Calculated properties

Compound	Symmetry	System	Theory	Average nearest-neighbor distance at the 9-coordinate dopant site [Å]	Volumetric strain based on volume per atom [%]
Mg13Ag2	No. 2	Cd_Ag, 1 of 6 replaced	r²SCAN	3.006	1.297